Computed values

Ru2Co3Ag (space group P4/mmm) / DFT (PBEsol) (remark: doubtful) / volume: 12.3 Å³ per atom
ordered CdS₀.₂Te₀.₈ (space group R3m) / DFT (r2SCAN) / volume: 33.2 Å³ per atom